According to r²SCAN, a neutral fluorine vacancy defect in cubic potassium copper fluoride (40-atom cell) has an average outward relaxation of the first-neighbor shell around the defect of -0.078 Å and a maximum host-atom displacement Δr_max of 0.169 Å.
At the r²SCAN level, a neutral molybdenum-on-tantalum antisite in MoN₃Ta₂ (P6̄m2, #187) (24-atom cell) shows an average outward relaxation of the first-neighbor shell around the defect of 0.001 Å and a maximum host-atom displacement Δr_max of 0.059 Å.